DFT results

Q: What does r²SCAN give for Al2AuAg (P-1, no. 2) (periodic 2/2 multilayer)?
A: The average distance from Ag to its 6 nearest neighbors is 2.705 Å.